Computed values

r2SCAN predicts that Si2GeO6 (C222, No. 21) (remark: doubtful: it includes the strain energy of another functional's geometry) has an energy relative to the composition-weighted average of SiO2 and GeO2 in their P6222 forms of 4.290 meV/atom.